tetragonal ZnPdTi₂ (110) (P4/mmm), 4.5 Å slab; rev-vdW-DF2; work function 4.70 eV
TiNiCu (I4mm), (110) surface, 4.4 Å film; PBEsol; work function 4.41 eV
γ-TiCu (P4/nmm), (001) surface, 11.7 Å film; r2SCAN; work function 4.25 eV
Ta₂ZrHfSe₈, nanosheet; PBEsol; work function 4.91 eV
tetragonal NiCoIrSi₆ (100) (I4mm), 3.8 Å slab; PBE; work function 4.47 eV
tetragonal WSi2 (I4/mmm), (001) surface, 3.9 Å film; optB88-vdW; work function 4.70 eV [observed: WSi2 (I4/mmm): work function = 4.62 eV]
Te, slab cut parallel to the (0001) plane, about 14 Å thick, with sulfur in place of the outermost tellurium; r2SCAN; work function 5.48 eV
monoclinic NiCoGeSi (100) (P2₁), 4.5 Å slab; PBEsol; work function 4.76 eV
CdSe, slab cut parallel to the (110) plane, about 8 Å thick, with tellurium in place of the outermost selenium; PBEsol; work function 4.75 eV
Sr2PdO3 (Immm), (010) surface, 6.0 Å film; r2SCAN; work function 3.57 eV
tetragonal CuSnO₂ (P4mm), nanosheet, 3L; LDA (remark: doubtful); work function 5.40 eV
orthorhombic Co₃Ir (110) (Cmc2₁), 8.7 Å slab; PBE; work function 4.80 eV
beta-Sn (001), 4.0 Å slab; r2SCAN (remark: doubtful); work function 4.66 eV [observed: Sn (I41/amd): work function = 4.3 eV (clean surface)]
CsCl-type RuHf (110), 11.5 Å slab; PBE; work function 4.35 eV
rock-salt LaAs (Fm-3m), (001) surface, 15.3 Å film; revPBE; work function 3.49 eV
BaAg2As2 (I4/mmm), (100) surface, 6.7 Å film; PBEsol; work function 3.63 eV
tetragonal TaZr₂C₂N (001) (I4/mmm), 6.8 Å slab; PBEsol; work function 3.14 eV
tetragonal GaSb (100) (I4̄m2), 16.6 Å slab; PBE; work function 4.23 eV [observed: GaSb (F-43m): work function = 4 eV (single crystal, (100) face, p-type)]
trigonal Sn₂AuLi (101̄0) (P3̄m1), 14.9 Å slab; LDA; work function 4.05 eV
VTaC2 (P4/mmm), (110) surface, 10.8 Å film; PBEsol; work function 3.95 eV
orthorhombic Al₂NiCo (100) (Pmma), 6.1 Å slab; PBEsol; work function 4.93 eV
trigonal Ga₂ZnNi (101̄0) (P3̄m1), 16.7 Å slab; PBEsol; work function 4.23 eV
orthorhombic Hf₄CN (010) (Cmmm), 15.2 Å slab; PBE; work function 3.46 eV
ZrTiSi2 (Pmc21), (010) surface, 5.1 Å film; LDA; work function 3.82 eV